Simulation summary

formula; symmetry; theory; shear modulus [GPa]; tensile modulus [GPa]
LaPd2Ga3; P6/mmm; r2SCAN+rVV10; 54; 141
Na2PtTe2; Cmc21; r2SCAN+rVV10; 10; 28
AlSbO3; R-3; r2SCAN; 27; 65
Ca3ScAl8; R3m; r2SCAN; 51; 123
delafossite LaCuO2; R-3m; r2SCAN+U; 27; 75
MnAl4; I4/m; r2SCAN; 43; 111
Ti3AlO; Cmcm; r2SCAN; 88; 223
AgMg2GaSe4; I-42m; r2SCAN+rVV10; 17; 46
ZrTa3N6; P21/m; r2SCAN; 175; 445
Na3Au2Sn; Fmm2; r2SCAN; 10.2; 28
Fe6Ga2B; P-62m; r2SCAN; 79; 204
LiCu2AsS4; I-42m; r2SCAN; 27; 71
Y5ScN6; C2/m; r2SCAN+rVV10; 134; 321
GdY3V4O16; C222; r2SCAN+U; 52; 138
SrAg10Al2; Immm; r2SCAN; 21; 57
Ca2MgPd2; Immm; r2SCAN; 26; 68
BaCaSn; Pnma; r2SCAN; 20; 48
Ti3Os; Fm-3m; r2SCAN; 66; 177
V3S4; C2/m; r2SCAN+U; 60; 145
Y3GaTe2; Immm; r2SCAN; 35; 89
eta-Mn3N2; -; r2SCAN; 93; 229
RbGeH; P21/m; r2SCAN; 9; 22
alpha-MnF4; -; r2SCAN+U; 19; 47
Sc5Bi3; Pnma; r2SCAN; 36; 92